Calculated properties

[RPBE//rev-vdW-DF2] reaction AlH(Cp)* → Al(Cp)* + H* on Al-terminated Al3Ti(110): reaction barrier measured from the adsorbed reactant = 0.28 eV